First-principles data

Calculations on AsLa3O6 (#148) with DFT (PBEsol) yield a me* of 1.59 m0.
Calculations on O16Se3Te5 (#6) with r2SCAN+D4 yield a me* of 0.98 m0.
Calculations on As4GaIn4P (#44) with HSE06 hybrid DFT yield a me* of 0.04 m0.
With r2SCAN+D3(BJ), we obtain for HgK2Te2 (#139) a me* of 0.36 m0.
Calculations on BeSeTe4Zn4 (#44) with r2SCAN meta-GGA yield a me* of 0.15 m0.
Calculations on LiSb3O4I2 (Amm2) with PBEsol+D3 yield a me* of 0.29 m0.
Calculations on CaCdCs2Sb2 (#115) with DFT (PBEsol) yield a me* of 0.14 m0.
Calculations on Mg2SiTe4 (#121) with r2SCAN meta-GGA yield a me* of 0.65 m0.
With r2SCAN meta-GGA, we obtain for MgGa2Se4 (P-42m) a me* of 0.18 m0.
Calculations on BiBr4Sb3Te4 (#8) with HSE06+D3(BJ) yield a me* of 0.40 m0.
With DFT-LDA, we obtain for Ba2S2Se2Si (#11) (remark: doubtful) a me* of 1.01 m0.
With DFT (PBEsol), we obtain for HfMg6O8 (#225) a me* of 0.35 m0.
Calculations on KNaSr2Br6 (R3) with DFT-LDA yield a me* of 0.33 m0.
With DFT (PBEsol), we obtain for CsKNb2O6 (#160) a me* of 1.17 m0.
Calculations on RbTl2NbSe4 (I-42m) with DFT (PBEsol) yield a me* of 0.94 m0.
Calculations on C2SiTi (#8) with r2SCAN-L yield a me* of 0.70 m0.